With r2SCAN+U shifted to the HSE06 gap, we obtain for Ruddlesden-Popper Sr3Cr2O7 [I4/mmm] an ordinary refractive index at 589 nm of 2.34 and a refractive index for 589 nm light polarised parallel to the c-axis of 3.24.
With r2SCAN+U shifted to the HSE06 gap, we obtain for monoclinic Ca$_{2}$CoNbO$_{6}$ [#11] a principal refractive index at 589 nm (31° from a) of 2.28, a refractive index at 589 nm at 31° to the c axis of 2.29 and a refractive index n along [010] at λ = 589 nm of 2.52.
With r2SCAN+U shifted to the HSE06 gap, we obtain for triclinic MnCr$_{2}$Ti$_{3}$(PO$_{4}$)$_{6}$ [#1] a principal refractive index at 589 nm (57° from a) of 1.50, a n (λ = 589 nm, E at 15° to b) of 1.82 and a refractive index at 589 nm at 27° to the c axis of 1.84.
With r2SCAN shifted to the HSE06 gap, we obtain for KFe2S2 [I4/mmm] an ordinary refractive index at 589 nm of 1.94 and a refractive index for 589 nm light polarised parallel to the c-axis of 2.65.
With r2SCAN+rVV10 shifted to the HSE06 gap, we obtain for monoclinic NbSeCl$_{3}$ [#13] a refractive index n along [010] at λ = 589 nm of 2.39, a principal refractive index at 589 nm (38° from a) of 2.50 and a refractive index at 589 nm at 30° to the c axis of 2.85.
With r2SCAN+rVV10 shifted to the HSE06 gap, we obtain for Ge3Se2I2 [C2/m] a refractive index at 589 nm nearly normal to the ab plane of 4.09, a refractive index n along [010] at λ = 589 nm of 5.85 and a principal refractive index at 589 nm (8° from a) of 5.89.
Calculations on monoclinic BaP$_{3}$NO$_{11}$ [#14] with r2SCAN shifted to the HSE06 gap yield a refractive index at 589 nm at 37° to the c axis of 1.49, a refractive index n along [010] at λ = 589 nm of 1.60 and a principal refractive index at 589 nm (13° from a) of 1.64.
Calculations on orthorhombic BiAlO$_{3}$ [#26] with r2SCAN shifted to the HSE06 gap yield a refractive index for 589 nm light polarised parallel to the a-axis of 2.37, a refractive index n along [010] at λ = 589 nm of 2.28 and a refractive index for 589 nm light polarised parallel to the c-axis of 2.22.
With r2SCAN+rVV10 shifted to the HSE06 gap, we obtain for monoclinic BaZnSn$_{2}$S$_{6}$ [#15] a refractive index at 589 nm at 14° to the c axis of 2.55, a refractive index n along [010] at λ = 589 nm of 2.58 and a principal refractive index at 589 nm (12° from a) of 2.75.
Calculations on monoclinic VF$_{3}$ [#14] with r2SCAN+U shifted to the HSE06 gap yield a refractive index at 589 nm at 29° to the c axis of 1.67, a refractive index n along [010] at λ = 589 nm of 1.67 and a principal refractive index at 589 nm (29° from a) of 1.69. Experiment gives VF3 (R-3c) a refractive index of 1.536 (at 589 nm, in the basal plane).
With r2SCAN shifted to the HSE06 gap, we obtain for monoclinic BaBeSiO$_{4}$ [#8] a refractive index at 589 nm at 9° to the c axis of 1.66, a refractive index n along [010] at λ = 589 nm of 1.68 and a RI at 589 nm (almost normal to the bc plane) of 1.68.
Calculations on KNa2BS3 [Pmmn] with r2SCAN+rVV10 shifted to the HSE06 gap yield a refractive index for 589 nm light polarised parallel to the a-axis of 1.97, a refractive index n along [010] at λ = 589 nm of 1.76 and a refractive index for 589 nm light polarised parallel to the c-axis of 2.00.